| Crystal | Case | Theory | Remark | Result |
|---|---|---|---|---|
| hcp Ru(10-10) roughened by 0.5 monolayer of its own atoms on random lattice sites and then with 7.6 O atoms per nm², deposited at random and annealed | mean of 2 samples, cut with its top layer 0.78 Å above the next, 92 Å² surface cell | LAK + Boltzmann transport | the same calculation in r2SCAN missed its lab check | diffuseness 1 - p of electron scattering (share of drift momentum lost, 0 if specular) 0.831; added resistivity times thickness per surface of a thick film (averaged over current directions) 5.62 μΩ cm nm; added resistivity times thickness per surface of a thick film (current along [1-210]) 7.68 μΩ cm nm; added resistivity times thickness per surface of a thick film (current along [0001]) 3.56 μΩ cm nm |
| bcc Mo(100) roughened by 0.5 monolayer of its own atoms on random lattice sites and then with 3.8 Cl atoms per nm², deposited at random and annealed | mean of 2 realizations, slab cross-section 159 Å² | PBEsol + Boltzmann transport | the same calculation in r2SCAN missed its lab check; the bare face reconstructs in this cell | diffuseness 1 - p of electron scattering (share of drift momentum lost, 0 if specular) 0.826; added resistivity times thickness per surface of a thick film 10.12 μΩ cm nm |